First-principles data

Q: What does PET-MAD-S 1.6 (machine-learned potential) give for SnRbCsI₆ in F4̄3m, cubic (remark: doubtful: the cell and its end members may not have kept one structure)?
A: The mixing energy relative to Cs₂SnI₆ and Rb₂SnI₆ in the Fm3̄m structure is 0.476 meV atom⁻¹.